DFT results

(110) Fe2CoAu surface (No. 47), 8.7 Å thin film by PBE → magnetization M 1.83 μ_B/atom